Simulation summary

compound	space group	case	functional	remark	surface energy [J/m²]
(111̄)-oriented Ag₂HgGeTeSe₃ surface	Cm	-	r²SCAN+rVV10	perhaps lowered by a distortion	0.4
(212)-oriented CaRhIn₄ surface	Pmma	-	r²SCAN	-	0.9
(213)-oriented V₅Ru₂Os surface	I4/mmm	-	r²SCAN+rVV10	-	3.7
(100)-oriented Ni₂Te₃O₈ surface	C2/c	-	r²SCAN+U	-	0.5
(100)-oriented BaW₃O₁₀ surface	P2₁/c	-	r²SCAN	-	0.2
(011̄8)-oriented Sc₄GeTe₃ surface	R3̄m	-	r²SCAN+rVV10	-	0.7
(001)-oriented Tc₂Al surface	I4/mmm	-	GGA-PBEsol	-	2.9
(221)-oriented ZnTiNb₂O₈ surface	C2/c	-	r²SCAN+rVV10	-	1.1
(112)-oriented HfPtSi surface	Pnma	-	r²SCAN	-	2.0
Ba6Y2Ga4O15	P2/c	(101) surface	r²SCAN	-	0.9
(111)-oriented Zr₂As₃Se surface	P4mm	-	GGA-PBEsol	-	0.8
(130)-oriented Mg₃Ir₂P₂ surface	Cmcm	-	r²SCAN	-	1.1
(111)-oriented Al(NO₃)₃·6H₂O surface	C2/c	-	r²SCAN	-	0.2
LiB6C	Amm2	(010) surface	r²SCAN	-	2.3
(001)-oriented KCoO₂ surface	P4/nmm	-	r²SCAN	-	0.2
(111)-oriented Pd₅Se₂ surface	C2/c	-	r²SCAN	-	0.7
(101̄7)-oriented ScHf₄N₅ surface	R3̄m	-	r²SCAN	-	1.8
(001)-oriented LuSbS₃ surface	P2₁/m	-	r²SCAN+D4	-	0.1
Mn3Co4Ge	I4/mmm	(112) surface	r²SCAN	-	2.2
(101̄1)-oriented NiAs-type ScTe surface	-	-	GGA-PBEsol	-	0.9
(011̄4)-oriented Cd₃Te₂S surface	P3m1	-	r²SCAN+rVV10	-	0.4
(100)-oriented Hf₄MoIr₃ surface	I4/mmm	-	r²SCAN	-	2.2
(102)-oriented MgCd₂ZnTe₄ surface	I4̄2m	-	r²SCAN	-	0.3
(213̄4)-oriented Ge₂TeSe surface	R3̄m	-	r²SCAN	-	0.2